First-principles data

According to rev-vdW-DF2, Al(N(CH3)2)(dmap) adsorbed on Al/Cu-terminated θ-CuAl2(101) (dmap: 1-dimethylamino-2-propoxide) has a C–O bond length in the adsorbate of 1.46 Å, a d_max(Al-N) within the adsorbate of 2.07 Å and a d_max(C-N) within the adsorbate of 1.49 Å.